Calculated properties

compound	space group	case	functional	result
chalcopyrite ZnSnP2	I-42d	gap: HSE06, wavelength: 589, thickness: 500	an independent-particle absorption spectrum (r2SCAN+rVV10, shifted to HSE06's gap)	calculated blueshift of the optical absorption onset from the electronic band gap 0.04 eV; n(589 nm) 3.66; birefringence at 589 nm 0.031
InAlTe3	Cc	-	HSE06	calculated min. direct gap 1.81 eV
LaSn2	Cmmm	-	the Boltzmann equation for a metal (on r2SCAN's electron-phonon coupling, with PBEsol's spin-orbit correction)	electron mean free path λ at 300 K (r2SCAN, with any SOC correction) 5.0 nm; resistivity due to electron-phonon scattering at 300 K 43.50 μΩ·cm; r2SCAN square-wire resistivity ρ (w = 8 nm, T = 300 K, any SOC correction included) 50.2 μΩ·cm; r2SCAN Drude scattering time τ of electrons at 300 K, including any SOC correction 7.3 fs; ρ_max/ρ_min over directions (r2SCAN, SOC-corrected where applicable) 1.99; phonon-limited resistivity at 300 K along the most conductive direction (r2SCAN, with any spin-orbit correction) 32.50 μΩ·cm
Ag2HgSiSeS3	Cm	temperature: 300, carriers: electrons, doping: 19	r2SCAN's bands with HSE06's correction to the gap (with spin-orbit coupling)	calculated SOC-corrected band gap 1.34 eV